Calculated properties

* a Ga dangling bond (backed by three N) with added F near the interface of Si3N4 on GaN(1-100), 0.6 Å into the GaN from interface 1: r2SCAN (remark: one site in one model; the site was built around H, so may be tight; a lower structure may be missing; the passivant also bonds to other atoms; not checked against measurements) passivation reaction energy (negative if exothermic) exchanging atoms with F2 molecules (Fermi level at mid-gap of GaN) -3.11 eV, passivation reaction energy (negative if exothermic) from HF, releasing 1/2 H2 (Fermi level at mid-gap of GaN) -0.29 eV